First-principles data

crystal, symmetry, system, functional, remark, result
MgAgO2, Cmmm, -, LDA (VWN), -, density of states within about 0.4 eV of the Fermi energy 0.274 states/eV per atom
magnesium cadmium zinc oxide (Mg3CdZn3O7), "Cm, monoclinic", "neutral zinc vacancy defect (VZn) (site 1 of 3), 28-atom supercell", r²SCAN, -, mean outward relaxation of the nearest neighbours around the defect 0.256 Å; maximum atomic displacement in the host lattice 0.352 Å
K2MnH6, Fm-3m, "Al substituting for Mn, 1 in 4", PBEsol, -, total spin magnetic moment of the cell 10 μ_B; maximum atom-resolved spin moment 2.484 μ_B
intermetallic In9SnBi2, "P4/mmm, tetragonal", "neutral indium vacancy defect (VIn) (site 4 of 4), vs. pure elements, 24 atoms/cell", PBEsol, doubtful, defect formation energy 0.3 eV